Computed values

According to DFT-r2SCAN, Hf2Sc3N5 in I4/mmm has a heat of formation of -2.14 eV/atom.

According to r2SCAN+D4, Li2H4TeO6 in P1 has a heat of formation of -1.41 eV/atom.